Compound, Space group, System, Theory, Calculated band gap [eV]
Mo3Se4Te2, No. 156, under 1 GPa pressure, optB86b-vdW, 0.52